## amorphous SiO2 with 4.1 OH/nm², band of the Si-O stretch of O bonded to Hf and Si (mixed with the bend of OH bonded to Si; motion of the slab's own bonds; the lower in wavenumber of 2 such; 2 modes per cell) at the reacting site after the step O-H* + O-Hf(NEtMe)3* → (O)2Hf(NEtMe)2* + HNEtMe (earlier: Hf(NEtMe)4 binds at O-H and loses NEtMe as HNEtMe), computational cell 1.5 nm² in area
PBEsol results
remark: not checked against measurements; one small patch, and a learned potential made the glass; the product may have lower forms; rough, from few k-points
infrared intensity (per cell, summed over both in-plane directions): 1200 km/mol